Calculated properties

ωB97M-V/SMD//B3LYP-D4 with no outer waters gives the aqueous conversion of [Cr(C2H4O7P2)(H2O)4]⁻ (octahedral, quartet, ligand bound by 2 phosphoryl O, protonated at alcohol O) to [Cr(C2H5O7P2)(OH)(H2O)3]⁻ (octahedral, quartet, ligand bound by 2 phosphoryl O, protonated at alcohol O and phosphoryl O) (balanced by liquid water; ligand, in any protonation state: 1-hydroxyethane-1,1-diphosphonate) (remark: not checked against measurements) a change in standard Gibbs free energy at 25 °C of -4.9 kJ/mol.